Calculated properties

Compound & Case & Functional & Remark & Core-level C 1s binding energy (from the vacuum level of the adsorbate-free surface, calibrated to one measured line) [eV] \\
\hline
silanol-terminated SiO2 (α-cristobalite, (101) face) with 4.9 single ≡Si–OH sites per nm² & C atom (in C8H13HfO; bonded to 3 C and Hf) of the adsorbed product of the step O-H* + Hf(MeCp)2Me(OMe) → O-Hf(MeCp)Me(OMe)* + MeCpH, coverage 0.61 per nm² & r2SCAN ΔSCF on r2SCAN+rVV10 geometries & its lab check passed, but had no case like this; the product may have lower forms & 290.35 \\